DFT results

## Ca2MgTeSe2 [Immm]
r²SCAN results
static permittivity that screens a point charge: 16.0

## Cs3KIrSi22 [P42/mmc]
r²SCAN results
energy of formation: -0.05 eV/atom

## AgBiS [Pnma]
r²SCAN results
volume: 28.4 Å³/atom

## Ge5S6(110) slab [F-43m]
r²SCAN results
ionization energy: 5.90 eV

## Na3VSe4 [Pna21]
HSE results
theoretical band gap: 1.81 eV

## LiMnSb3O10 [P42nm]
r2SCAN+U results
net moment: 0.00 μB/atom

## ScZr19Sb12N3Br [P312]
r²SCAN results
bulk modulus: 108 GPa

## Bi3ScS6 [R-3]
HSE results
theoretical least direct gap: 2.36 eV
theoretical band gap with spin-orbit coupling: 1.78 eV

## BeAl2SiO6 [Pnma]
r²SCAN results
shear modulus: 171 GPa
Young's modulus: 418 GPa

## Y3Pd2(221) slab [P4/mbm]
r²SCAN results
surface energy: 1.14 J/m2

## Ga4SnSb2Se [I-42m]
r2SCAN+rVV10 results
density: 5.44 g/cm³
energy above competing phases: 47 meV/atom
cohesive energy: 3.21 eV/atom

## Fe2RhBO6 [P212121]
r2SCAN+U results
overpotential of oxygen evolution: 0.29 V
free energy of the step from OH to O: 1.52 eV
free energy of adsorbed OH: 0.45 eV

## PrRh4Hg2B2 [P6/mmm]
r²SCAN results
energy of formation: -0.54 eV/atom

## Hf2Fe3Si [P63/mmc]
r²SCAN results
energy of formation: -0.48 eV/atom

## VAs2O5 [C2/c]
r2SCAN+U results
net moment: 0.00 μB/atom

## ThCuAl [P63/mmc]
r²SCAN results
density: 8.24 g/cm³
energy above competing phases: 79 meV/atom
cohesive energy: 4.77 eV/atom
states at Fermi level: 0.96 per eV per atom

## Pb5Ir3O14 [R-3m], neutral O vacancy
r²SCAN results
change of the net moment by a vacancy: 0.00 μB

## Ba11Sb4Te5 [Cc]
r2SCAN+rVV10 results
density: 5.19 g/cm³
energy above competing phases: 60 meV/atom
cohesive energy: 4.09 eV/atom

## ScVCo2Bi2 [I-42d]
r²SCAN results
volume: 18.2 Å³/atom

## Rb8IrSi45 [P-4m2]
r²SCAN results
net moment: 0.00 μB/atom

## CuMn2CrO6 [C2/m]
r²SCAN results
energy of formation: -1.85 eV/atom

## WSi(100) slab [Pnma]
r²SCAN results
work function: 5.14 eV

## IrSiTe [C2/c]
r2SCAN+rVV10 results
bulk modulus: 148 GPa

## Mg4As2Te [I-4m2]
r²SCAN results
density: 3.34 g/cm³
energy above competing phases: 56 meV/atom
cohesive energy: 2.94 eV/atom

## CuNbMo2Se6 [Cmc21]
r2SCAN+rVV10 results
bulk modulus: 74 GPa

## Sr3Yb2As3 [P63/mcm]
r2SCAN+rVV10 results
shear modulus: 30 GPa
Young's modulus: 73 GPa

## Ba12Mg2ZrAs8Se4 [P2]
r2SCAN+rVV10 results
volume: 34.1 Å³/atom

## ordered In0.5Al0.5Sb [Pna21]
r2SCAN+rVV10 results
volume: 31.7 Å³/atom

## Fe5Al3 [Pmmm]
r²SCAN results
volume: 12.5 Å³/atom

## ordered Ba0.5Sr0.5As [P-62m]
r²SCAN results
energy of formation: -1.30 eV/atom

## SrLa3Si4 [Imm2]
r2SCAN+rVV10 results
mean energy of a set of vacancies: 1.70 eV

## Sc6Nb2C7 [Fm-3m]
r2SCANh results
theoretical band gap: 0.00 eV